First-principles data

We ran PBEsol ΔSCF on r²SCAN+rVV10 geometries on a surface Ru atom (bonded to 9 Ru, and to C and O of the adsorbate; 0.1 Å above the adsorbate-free surface's top heavy atom) beside intact adsorbed acetone on clean Ru(0001) (surface concentration Γ = 0.99 nm⁻²) and found that its core-level Ru 3d5/2 binding energy (from the Fermi level, calibrated to one measured line) is 279.87 eV and its core-level Ru 3d5/2 binding-energy shift (relative to the substrate's own line) is -0.12 eV.